First-principles data

Crystal, Space group, Functional, Volume per atom [Å3/atom]
ZrPt₈, I4/mmm, EAM (force field), 16.0